DFT results

crystal	case	method	remark	stable charge across the gap of amorphous In2O3 [e]
oxygen vacancy near the a-HfO2/a-In2O3 interface	a-In2O3 side of interface 1, d = 0.6 Å	DFT (r2SCAN)	one site in one model; shallow levels aren't counted; a lower structure may be missing	2